DFT results

PET-OMAD-S (machine-learned potential) run on hexagonal GaN (P63/mmc) finished: energy relative to wurtzite = 569.8 meV atom⁻¹